Simulation summary

Within PBEsol, Sr2MgAs2 (Cmc21) (remark: doubtful) is found to have an ε(0) of 15.6.
Within PBEsol, intermetallic MgLaPt2Al2 (P-3m1, trigonal) (remark: without LO-TO splitting) is found to have a maximum zone-center phonon frequency (no LO-TO splitting) of 339 1/cm.